DFT results

Task: estimate the r²SCAN result for tetragonal Li<sub>4</sub>NpO<sub>5</sub> (No. 87).
Answer: elastic constant C44 68.37 GPa, largest spin moment on one atom 0.961 μB, Poisson's ratio (Hill average) 0.232, longitudinal speed of sound in a polycrystal 5.382 km/s, transverse speed of sound in a polycrystal 3.181 km/s and elastic Debye temperature 490.7 K

Q: What does PET-OMat-S (machine-learned potential) give for SrAuP (P-6m2)?
A: The elastic constant C44 is 24.15 GPa, the Poisson's ratio (Hill average) is 0.302, the longitudinal speed of sound in a polycrystal is 3.798 km/s, the transverse speed of sound in a polycrystal is 2.024 km/s and the elastic Debye temperature is 234.2 K.

Task: estimate the PET-MAD-S 1.6 (machine-learned potential) result for Cd5SSe4 (I-4m2).
Answer: elastic constant C44 22.27 GPa, Poisson's ratio (Hill average) 0.362, longitudinal speed of sound in a polycrystal 3.630 km/s, transverse speed of sound in a polycrystal 1.689 km/s and elastic Debye temperature 186.3 K

Q: What does MACE-MPA-0 (machine-learned potential) give for tetragonal LaYO<sub>2</sub>Te (No. 107)?
A: The elastic constant C44 is 21.37 GPa, the Poisson's ratio (Hill average) is 0.314, the longitudinal speed of sound in a polycrystal is 4.671 km/s, the transverse speed of sound in a polycrystal is 2.433 km/s and the elastic Debye temperature is 295.0 K.

Q: What does SevenNet-0+D3(BJ) (machine-learned potential) give for rhombohedral YLuO<sub>3</sub> (No. 161)?
A: The elastic constant C44 is 68.82 GPa, the Poisson's ratio (Hill average) is 0.313, the longitudinal speed of sound in a polycrystal is 5.602 km/s, the transverse speed of sound in a polycrystal is 2.922 km/s and the elastic Debye temperature is 404.0 K.

Task: estimate the SevenNet-0 (machine-learned potential) result for tetragonal CuIn (No. 123) (remark: doubtful: it relaxed to a cell whose proportions differ from the given one's by over 8%).
Answer: elastic constant C44 4.79 GPa and Poisson's ratio (Hill average) 0.477

Q: What does PET-OMat-S (machine-learned potential) give for tetragonal TiWNiCu (No. 99)?
A: The elastic constant C44 is 101.4 GPa and the Poisson's ratio (Hill average) is 0.335.

Q: What does MACE-MPA-0 (machine-learned potential) give for rhombohedral Au<sub>2</sub>AgZn<sub>4</sub> (No. 166)?
A: The elastic constant C44 is 9.16 GPa, the Poisson's ratio (Hill average) is 0.410, the longitudinal speed of sound in a polycrystal is 3.179 km/s, the transverse speed of sound in a polycrystal is 1.241 km/s and the elastic Debye temperature is 161.7 K.

Q: What does PET-OMat-S (machine-learned potential) give for rhombohedral LaPdAuAg (No. 160)?
A: The elastic constant C44 is 22.86 GPa, the Poisson's ratio (Hill average) is 0.366, the longitudinal speed of sound in a polycrystal is 3.190 km/s, the transverse speed of sound in a polycrystal is 1.468 km/s and the elastic Debye temperature is 174.1 K.

Q: What does PET-OMat-S (machine-learned potential) give for tetragonal disodium chromate (Na<sub>2</sub>CrO<sub>4</sub>) (No. 121)?
A: The elastic constant C44 is 7.97 GPa, the Poisson's ratio (Hill average) is 0.379, the longitudinal speed of sound in a polycrystal is 4.124 km/s, the transverse speed of sound in a polycrystal is 1.820 km/s and the elastic Debye temperature is 232.7 K.

Q: What does MACE-MPA-0 (machine-learned potential) give for orthorhombic LaCuAl<sub>3</sub> (No. 42)?
A: The elastic constant C44 is 65.43 GPa, the Poisson's ratio (Hill average) is 0.234, the longitudinal speed of sound in a polycrystal is 5.567 km/s, the transverse speed of sound in a polycrystal is 3.279 km/s and the elastic Debye temperature is 400.0 K.

Q: What does SevenNet-0 (machine-learned potential) give for rhombohedral Au<sub>4</sub>In<sub>3</sub>SbO<sub>8</sub> (No. 166)?
A: The elastic constant C44 is 9.47 GPa, the highest zone-centre vibration of the computed cell is 561.3 cm⁻¹, the energy of mixing from AuInO2 and AuSbO2 in the R-3m structure is -6.727 meV/atom, the Poisson's ratio (Hill average) is 0.402, the longitudinal speed of sound in a polycrystal is 3.808 km/s and the transverse speed of sound in a polycrystal is 1.539 km/s.

Task: estimate the MEAM (force field) result for rhombohedral FeCo<sub>2</sub>Ni<sub>2</sub> (No. 166).
Answer: elastic constant C44 67.29 GPa, Poisson's ratio (Hill average) 0.321, longitudinal speed of sound in a polycrystal 5.923 km/s, transverse speed of sound in a polycrystal 3.039 km/s and elastic Debye temperature 453.1 K

Task: estimate the PET-MAD-S 1.6 (machine-learned potential) result for hexagonal Sc<sub>3</sub>PdGa<sub>5</sub> (No. 189).
Answer: elastic constant C44 72.24 GPa and Poisson's ratio (Hill average) 0.238

Q: What does PET-OMAD-S+D3(BJ) (machine-learned potential) give for trigonal AsSeCl (No. 156)?
A: The elastic constant C44 is 15.73 GPa and the Poisson's ratio (Hill average) is 0.266.

Task: estimate the PET-OMAD-S (machine-learned potential) result for Pd2Sn (P-62m).
Answer: elastic constant C44 59.08 GPa and Poisson's ratio (Hill average) 0.352

Q: What does MACE-MPA-0 (machine-learned potential) give for rhombohedral MgAl<sub>2</sub>SnO<sub>6</sub> (No. 146)?
A: The elastic constant C44 is 83.68 GPa, the highest zone-centre vibration of the computed cell is 674.3 cm⁻¹, the Poisson's ratio (Hill average) is 0.273, the longitudinal speed of sound in a polycrystal is 7.939 km/s, the transverse speed of sound in a polycrystal is 4.433 km/s and the elastic Debye temperature is 680.3 K.

Q: What does MACE-MPA-0 (machine-learned potential) give for tetragonal yttrium tantalate (YTaO<sub>4</sub>) (No. 141)?
A: The elastic constant C44 is 15.18 GPa, the highest zone-centre vibration of the computed cell is 893.1 cm⁻¹, the Poisson's ratio (Hill average) is 0.384, the longitudinal speed of sound in a polycrystal is 5.347 km/s, the transverse speed of sound in a polycrystal is 2.318 km/s and the elastic Debye temperature is 314.8 K.

Task: estimate the PET-OMat-S (machine-learned potential) result for Cu2GaAsSe4 (I-42m) (remark: doubtful: the cell is unstable against strain in DFT).
Answer: elastic constant C44 2.99 GPa, Poisson's ratio (Hill average) 0.450, longitudinal speed of sound in a polycrystal 3.592 km/s, transverse speed of sound in a polycrystal 1.087 km/s and elastic Debye temperature 128.2 K

Q: What does PET-OMat-S (machine-learned potential) give for tetragonal Al<sub>2</sub>TeSe<sub>4</sub> (No. 87)?
A: The elastic constant C44 is 20.08 GPa, the Poisson's ratio (Hill average) is 0.080, the longitudinal speed of sound in a polycrystal is 3.269 km/s, the transverse speed of sound in a polycrystal is 2.209 km/s and the elastic Debye temperature is 234.8 K.

Task: estimate the Stillinger-Weber (force field) result for trigonal CdZn<sub>2</sub>STe<sub>2</sub> (No. 156).
Answer: elastic constant C44 24.60 GPa, Poisson's ratio (Hill average) 0.303, longitudinal speed of sound in a polycrystal 4.198 km/s, transverse speed of sound in a polycrystal 2.231 km/s and elastic Debye temperature 246.9 K

Task: estimate the PET-OMat-S (machine-learned potential) result for tetragonal VAgAl<sub>2</sub> (No. 123).
Answer: elastic constant C44 41.44 GPa, Poisson's ratio (Hill average) 0.347, longitudinal speed of sound in a polycrystal 5.487 km/s, transverse speed of sound in a polycrystal 2.658 km/s and elastic Debye temperature 357.2 K

Q: What does PET-OMAD-S (machine-learned potential) give for tetragonal BaAg<sub>4</sub>Sb<sub>2</sub> (No. 136)?
A: The elastic constant C44 is 21.51 GPa and the Poisson's ratio (Hill average) is 0.381.

Task: estimate the PET-OMat-S (machine-learned potential) result for NbSn2 (I4/mcm).
Answer: elastic constant C44 40.61 GPa, Poisson's ratio (Hill average) 0.244, longitudinal speed of sound in a polycrystal 4.461 km/s, transverse speed of sound in a polycrystal 2.596 km/s and elastic Debye temperature 302.2 K